{"compound": "Mo (110), bare", "system": "MoCl5 adsorbed on a full inhibitor layer of diethyl disulfide (bound by Et2S2 → 2 C2H5S*; 2.6 per nm²), less one molecule per cell,, A = 1.54 nm² per cell", "method": "r2SCAN+rVV10", "remark": "the inhibitors move aside, over an unknown barrier", "shortest distance from the molecule's Cl to the surface's Mo [Å]": 2.45, "nearest molecule-to-surface Mo-Mo distance [Å]": 2.57, "z(Mo, precursor) − z(top heavy atom, undisturbed layer) [Å]": -1.7, "Q_Bader(adsorbate) [e]": -1.98}